crystal; case; theory; remark; result
OH-terminated α-cristobalite SiO2(101) bearing 4.9 single Si–OH groups per square nanometer; "O atom (in C9H17HfN2O3; bonded to 2 O) of the adsorbed product of the step O-Hf(C5H5)(NMe2)2* + O3 → O-Hf(C5H5)(NMe2)(NMeCH2-OOOH)* (earlier: HfCp(NMe2)3 binds at O-H and loses NMe2 as HNMe2), coverage 0.61 per nm²"; r²SCAN ΔSCF on r²SCAN+rVV10 geometries; "its lab check passed, but had no case like this; the product may have lower forms"; initial-state contribution to the O 1s core-level shift relative to the substrate peak 3.18 eV
(110)Si/SiO2 structure; "O atom (bonded to 2 Si at 1.61 Å with an angle of 142°; 4.1 Å from the defect's centre; 3.6 Å into the amorphous SiO2 from the interface) at a Si dangling bond (backed by three O) (charge 0; spin moment 1 μB; 4.3 Å into the amorphous SiO2 from the interface) in a stack"; PBEsol ΔSCF on HSE06 geometries; "atoms' shifts narrowly missed their lab check; one small model of the interface"; "O 1s ΔBE (initial-state part, ref. mean BE inside a-SiO2 without the defect) -0.02 eV; final-state relaxation component of the oxygen 1s photoemission shift from the average line inside the amorphous SiO2 before the defect is introduced -0.12 eV"